We ran r2SCAN on a neutral Cu interstitial in LaCu2Zn2 in I4/mmm (25-atom cell, from the pure elements) and found that its formation energy E_f is 0.8 eV.
When a Ga substitutional on Cr in CrCoCu2O4 in C2/m (1 in every 4 substituted) is calculated with PBEsol, the calculated maximum gap around the Fermi energy is 0.703 eV and the calculated energy of the lowest unoccupied state relative to the highest occupied state is 0.703 eV.
When the (010) facet of PtGeTe in Pca21 (t_film = 12.6 Å) is calculated with HSE06, the electron affinity (EA) is 5.0 eV.
We ran BEEF-vdW on rutile tin dioxide in P42/mnm and found that its calculated maximum gap around the Fermi energy is 1.181 eV and its calculated energy of the lowest unoccupied state relative to the highest occupied state is 1.181 eV. Measurements on SnO2 (P42/mnm) find a band gap of 3.6 eV (bulk).
We ran PBEsol on a neutral F vacancy defect in BiHgCsF6 in P312 (relative to the pure elements, supercell of 27 atoms) and found that its formation energy E_f is 3.5 eV.
We ran HSE06 on the (110) surface of LaYInGa in P4mm (13.0 Å film) and found that its electronic density of states near the Fermi level (within about 0.2 eV) is 0.525 states/eV per atom.
We ran r2SCANh on a neutral O vacancy defect (site 2 of 4) in Cu2MgP2O8 in C2 (52-atom simulation cell) and found that its calculated maximum gap around the Fermi energy is 2.189 eV, its calculated energy of the lowest unoccupied state relative to the highest occupied state is 1.678 eV, its total spin moment per cell is 8 μB and its highest spin moment of any atom is 0.787 μB.
When a Sb substitutional on Nb in a sheet of Sn3NbS8 (1 in every 4 substituted) is calculated with HSE12, the calculated maximum gap around the Fermi energy is 0.935 eV and the calculated energy of the lowest unoccupied state relative to the highest occupied state is 0.580 eV.
We ran PET-OMat-S (machine-learned potential) on Sn2In2Ag in I4mm and found that its E_f is 0.0 eV/atom.
When Cr2WTiN2 in P4mm is calculated with PBEsol, the electronic density of states near the Fermi level (within about 0.4 eV) is 0.428 states/eV per atom.
We ran HSE06 on the (100) facet of Ru2BaO6 in Pbam (t_film = 9.0 Å) (remark: doubtful: it includes the strain energy of another functional's geometry) and found that its surface energy is 0.6 J/m^2.
We ran HSEsol on Al2AgLiS4 in I-4 and found that its calculated maximum gap around the Fermi energy is 3.779 eV and its calculated energy of the lowest unoccupied state relative to the highest occupied state is 3.779 eV.
We ran SevenNet-0 (machine-learned potential) on a neutral Ti vacancy defect in AlTi2Sr3O9 in P-3m1 (relative to the pure elements, supercell of 45 atoms) and found that its formation energy E_f is 14.2 eV.
When TaZr7C4N4 in Pm is calculated with optB88-vdW (remark: doubtful: it includes the strain energy of another functional's geometry), the E_f is -1.4 eV/atom.
We ran PBEsol+DMFT on a (100) film of TaGeSb (about 7 Å thick (on the ordered crystal's own axes), with Nb for the outermost Ta) and found that its largest local d moment surviving at long times in the paramagnet is 0.397 μB, its max. d-shell μ_inst is 1.826 μB and its ratio of the quasiparticle effective mass to the band mass is 1.175.
When a Ge substitutional on Ga in ordered AgGaSe1.5Te0.5 in C2 (1 in every 8 substituted) is calculated with LDA (remark: doubtful: it includes the strain energy of another functional's geometry), the substitution energy is 1.4 eV.
When Cu6PdPt in P4/mmm is calculated with vdW-DF-cx, the electronic density of states near the Fermi level (within about 0.4 eV) is 0.404 states/eV per atom.
When Ta3In in Pm-3n is calculated with r2SCAN, the electronic density of states near the Fermi level (within about 0.4 eV) is 1.152 states/eV per atom.
When the (101) surface of CrSi in P4/nmm (10.3 Å film) is calculated with LDA (remark: doubtful: it includes the strain energy of another functional's geometry), the surface energy is 3.0 J/m^2.
We ran r2SCAN+SOC on the (110) facet of ordered Ta0.8Nb0.2Ir in P4/mmm (t_film = 8.1 Å) (remark: doubtful: it includes the strain energy of another functional's geometry) and found that its surface energy is 3.1 J/m^2.
When a neutral C vacancy (next to 1 Hf and 5 Ta) in HfTa3C4 in Cmmm (32-atom cell, from the pure elements) is calculated with HSE06 (remark: doubtful: it includes the strain energy of another functional's geometry), the formation energy E_f is 0.6 eV.
We ran HSE12s on a (100) film of MgRh2Zn2 (about 14 Å thick (on the ordered crystal's own axes)) and found that its WF is 4.1 eV.
When the (10-10) facet of GaCu2RuSc4 in R-3m (t_film = 5.3 Å) is calculated with r2SCAN, the mean NN distance is 2.619 angstrom, the distance between the top and bottom atomic planes of the slab is 4.346 angstrom and the minimum interatomic distance is 2.533 angstrom.
When the (110) facet of Pt2YCa in Amm2 (t_film = 10.0 Å) is calculated with r2SCAN, the mean NN distance is 2.816 angstrom, the distance between the top and bottom atomic planes of the slab is 8.844 angstrom and the minimum interatomic distance is 2.757 angstrom.
We ran r2SCAN on Ga2Cd3La2 in C2/m and found that its K0 is 60 GPa.
We ran r2SCAN on ordered CdAl0.75Ga0.25AsS in R3m and found that its CBM effective mass is 0.13 m_0.
We ran AM05 on SrAg6Zn6 in C2/m and found that its electronic density of states near the Fermi level (within about 0.4 eV) is 0.320 states/eV per atom.
We ran r2SCAN on the (001) facet of Hf2Cr2C3 in C2/m (t_film = 9.7 Å) (remark: doubtful) and found that its electronic density of states near the Fermi level (within about 0.2 eV) is 0.297 states/eV per atom, its spin polarization near the Fermi level is 25.31 % and its highest spin moment of any atom is 2.255 μB.
We ran PET-OMat-S (machine-learned potential) on Li2TlCl3 in Immm and found that its lowest zone-centre optic mode frequency (negative when imaginary) is 28.44 cm-1.
We ran rVV10 on a neutral Sn vacancy (site 1 of 2) in Sn2WMoS8 in P3m1 (36-atom cell, from the pure elements) and found that its formation energy E_f is 2.9 eV.
When WRh2Co in Ama2 is calculated with PET-OMat-S (machine-learned potential), the K0 is 267 GPa.
When ordered Cs0.5Rb1.5CdPb in Pm is calculated with PBEsol, the mixing energy relative to Cs2CdPb and Rb2CdPb in the Cmcm structure is 1.971 meV per atom.